Crystal; Space group; Case; Functional; Remark; Smallest-magnitude principal value of the ³¹P hyperfine tensor [MHz]; Intermediate-magnitude principal value of the ³¹P hyperfine tensor [MHz]; ³¹P A-tensor principal component of greatest magnitude [MHz]
InP; -; O_{P}–O_{P} complex, charge +1, spin 1/2, about Cs symmetry, nucleus: P with 4 In at 2.55 to 2.62 Å, 2.62 Å from the atom with the most spin, mean of 2 alike; HSE06; "this charge is never the stable one; the isotropic part lacks core polarization"; 126; 129; 239
zinc-blende GaP; F-43m; Ti on Ga's site, charge 0, spin 1/2, about D2 symmetry, nucleus: P with 4 Ga at 2.36 Å, 5.95 Å from the atom with the most spin, mean of 4 alike; HSE06; the isotropic part lacks core polarization; 1.63; 1.70; 2.29